DFT results

1. Si(100)-(2×1), with one Cl on each dimer atom, reaction GeH4 → GeH3* + H* (opening one of the surface's Si-Si bonds), 1.18 nm² cell: HSE06-D3(BJ)//r2SCAN+rVV10 (remark: r2SCAN+rVV10 missed its lab check on barriers; an approximate top, which may be no true saddle) activation barrier relative to the adsorbed state 2.09 eV, apparent barrier (transition state vs. separated reactants) 1.90 eV
2. amorphous SiO2 with a surface F density of 4.1 nm⁻², reaction HfCl4 → HfCl3* + Cl* (opening one of the surface's Si-O bonds), 1.45 nm² cell: rev-vdW-DF2//r2SCAN+rVV10 (remark: r2SCAN+rVV10 missed its lab check on barriers; one patch of a glass that a learned potential made; the slab has a lower form) activation barrier relative to the adsorbed state 1.09 eV, apparent barrier (transition state vs. separated reactants) 0.64 eV